Simulation summary

r2SCAN meta-GGA run on tetragonal MnRh2Pt in P4/mmm, tetragonal finished: maximum sphere-projected spin moment = 3.88 μ_B
r2SCAN meta-GGA run on orthorhombic CuCr2S4 in Pnma, orthorhombic finished: shortest Cu–S bond length = 2.18 Å, shortest Cr–S bond length = 2.34 Å
r²SCAN+U run on triclinic Cu3ZnV4O14 in P1, triclinic finished: O 2p electron count per atom (filled states) = 4.9, centroid of the occupied O 2p PDOS (E_VBM = 0) = -2.66 eV
r2SCAN meta-GGA run on hexagonal LaGaSi in P6_3/mmc, hexagonal finished: formation energy = -0.80 eV per atom
r²SCAN+rVV10 run on orthorhombic Nb2Sb2S7 in Imm2, orthorhombic finished: ratio of bulk modulus to shear modulus = 1.17, longitudinal speed of sound = 3.71 km/s, speed of sound (transverse waves) = 2.34 km/s, average acoustic velocity = 2.58 km/s, θ_D = 261 K, minimum lattice thermal conductivity = 0.54 W m⁻¹ K⁻¹
r2SCAN meta-GGA run on La2Pd3Ga4Si in P-4m2 finished: plasma frequency ω_p = 4.07 eV, root-mean-square Fermi velocity = 4.62 ×10⁵ m/s, ρλ = 15.0 ×10⁻¹⁶ Ω m², minimum plasma energy ħω_p = 2.30 eV, maximum plasma energy ħω_p = 4.71 eV, electrical resistivity times electron mean free path (ρ·λ) for transport along the best axis = 11.5 ×10⁻¹⁶ Ω m²
r2SCAN meta-GGA run on rhombohedral MgCo2Sn4 in R-3m, rhombohedral finished: stiffness coefficient c11 = 147 GPa, stiffness coefficient c12 = 56.7 GPa, stiffness coefficient c13 = 53.4 GPa, stiffness coefficient c33 = 130 GPa, stiffness coefficient c44 = 47.1 GPa, stiffness coefficient c14 = -10.1 GPa
r2SCAN meta-GGA run on Ta5Nb6W in Immm finished: Re(ε) at 633 nm = -1.4, optical dielectric constant (imaginary part, 633 nm) = 14
r2SCAN meta-GGA run on monoclinic MgZrAu4 in C2/m, monoclinic finished: plasma frequency ω_p = 4.34 eV, root-mean-square Fermi velocity = 6.09 ×10⁵ m/s, ρλ = 17.2 ×10⁻¹⁶ Ω m², minimum plasma energy ħω_p = 3.54 eV, maximum plasma energy ħω_p = 4.82 eV, electrical resistivity times electron mean free path (ρ·λ) for transport along the best axis = 13.6 ×10⁻¹⁶ Ω m²
r2SCAN meta-GGA run on orthorhombic Ba2ZnF6 in Cmce, orthorhombic finished: electron effective mass m* = 0.62 m0
r²SCAN+rVV10 run on monoclinic BaPdCl6 in C2/c, monoclinic finished: convex hull distance ΔE_hull = 0.0 meV atom⁻¹, cohesive energy of the solid = 3.36 eV per atom, calculated density = 3.57 g/cm^3
r2SCAN meta-GGA run on Ba3SrRu2O9 in C2/c finished: mean atomic spin moment of ruthenium including its induced spin density = 2.82 μ_B
r2SCAN meta-GGA run on MgNi2Sb in Fm-3m finished: formation energy = -0.20 eV per atom
r2SCAN meta-GGA run on tetragonal Nb3Mn3C in I4_1md, tetragonal finished: average QTAIM charge of Nb = 0.97 e, average QTAIM charge of Mn = -0.32 e, average QTAIM charge of C = -1.96 e
r²SCAN+U run on monoclinic La2CuPtO6 in C2/m, monoclinic finished: lanthanum electric field gradient (V_zz) = 11.4 ×10²¹ V/m², η_Q(La) = 0.95, modulus of the lanthanum nuclear quadrupole coupling e²Qq/h = 56.9 MHz, highest zero-field quadrupole resonance frequency of the La nuclei = 11.0 MHz, copper electric field gradient (V_zz) = -18.3 ×10²¹ V/m², η_Q(Cu) = 0.06
r2SCAN meta-GGA run on hexagonal LaPtCu in P-6m2, hexagonal finished: CIE L* = 76, a* = -3, CIELAB b* = -1, C* = 3
r2SCAN meta-GGA run on cubic HfZrFeCo in F-43m, cubic finished: computed bandgap energy = 0.00 eV
r²SCAN+rVV10 run on RbCdBr3 in Pnma finished: hole mass along the a-axis = 1.5 m0, m_h* (∥ b) = 2.1 m0, hole effective mass along the c axis = 14 m0
r2SCAN meta-GGA run on hexagonal LaCo3SiB in P6/mmm, hexagonal finished: stiffness coefficient c11 = 236 GPa, stiffness coefficient c12 = 163 GPa, stiffness coefficient c13 = 103 GPa, stiffness coefficient c33 = 358 GPa, stiffness coefficient c44 = 91.2 GPa
r2SCAN meta-GGA run on monoclinic Rb2ScF5 in C2/m, monoclinic finished: electron effective mass m* = 6.20 m0
r2SCAN meta-GGA run on monoclinic CaLaAl3O7 in P2_1, monoclinic finished: stiffness coefficient c44 = 77.3 GPa, stiffness coefficient c55 = 46.6 GPa, stiffness coefficient c66 = 38.3 GPa, stiffness coefficient c15 = 2.1 GPa, stiffness coefficient c25 = 5.4 GPa, stiffness coefficient c35 = -1.3 GPa
r2SCAN meta-GGA run on tetragonal Rh2VAl in I4/mmm, tetragonal finished: aluminum electric field gradient (V_zz) = 0.11 ×10²¹ V/m², η_Q(Al) = 0.00, modulus of the aluminum nuclear quadrupole coupling e²Qq/h = 0.405 MHz, highest zero-field quadrupole resonance frequency of the Al nuclei = 0.121 MHz
r2SCAN meta-GGA run on cubic ScCu4In in F-43m, cubic finished: Sc 3d electron count per atom (filled states) = 1.9, mean energy of the filled scandium 3d states measured from the Fermi level = -2.52 eV, Cu 3d electron count per atom (filled states) = 9.7, mean energy of the filled copper 3d states measured from the Fermi level = -3.25 eV, In 5s electron count per atom (filled states) = 1.2, mean energy of the filled indium 5s states measured from the Fermi level = -6.43 eV
r²SCAN+rVV10 run on K2TiS3 in C2/c finished: hole effective mass along the c axis = 0.35 m0, m_h* (∥ b) = 1.8 m0